Calculated properties

According to DFT (r2SCAN), In substituting for Si in C3Si (space group P3m1) (1 in 9) (remark: doubtful) has a substitutional energy of 6.08 eV.

According to DFT (r2SCAN), P at the B position (P_B) in BNi2 (space group I4/mcm, no. 140) (1 in 8) has a substitutional energy of -0.07 eV.

According to DFT (PBE), As at the S position (As_S) (next to 1 Hg and 3 Mg) in ordered Mg0.5Hg0.5S (space group R3m, no. 160) (1 in 14) has a substitutional energy of 2.73 eV.

According to PBE+D3(BJ), Cl at the S position (Cl_S) (site 3 of 3) in MoS3SeTi (space group P3m1, no. 156) (1 in 12) has a substitutional energy of -0.69 eV.

At the DFT (PBE) level, Hg at the Al position (Hg_Al) (next to 3 Al) in ordered LaAl1.5In0.5 (space group Pmm2, no. 25) (1 in 12) (remark: doubtful: it includes the strain energy of another functional's geometry) shows a substitutional energy of -0.28 eV.

At the DFT (PBE) level, Ga at the Ge position (Ga_Ge) in chalcopyrite As2CdGe (1 in 8) (remark: doubtful: it includes the strain energy of another functional's geometry) shows a substitutional energy of -0.05 eV.

At the MACE-MPA-0 (machine-learned potential) level, B at the C position (B_C) (next to 6 Zr) in Al2C2TaZr3 (space group P3m1, no. 156) (1 in 8) shows a substitutional energy of 1.04 eV.

According to DFT (PBE), Ca at the Y position (Ca_Y) (site 2 of 2) in LaO6ScY2 (space group R3, no. 146) (1 in 6) has a substitutional energy of 3.73 eV.